DFT results

r2SCAN+rVV10 predicts that the band of the rock of SiH3 bonded to O (2 modes per cell) at the reacting site before the step O-SiH3* + H2O → O-SiH2(OH)* + H2 (earlier: SiH3(NiPr2) binds at O-H and loses NiPr2 as HNiPr2) on α-cristobalite SiO<sub>2</sub>(101) with a single-silanol density of 4.9 nm⁻² (A<sub>cell</sub> = 1.6 nm²) has a contribution of the assigned motion to the band of 70 %.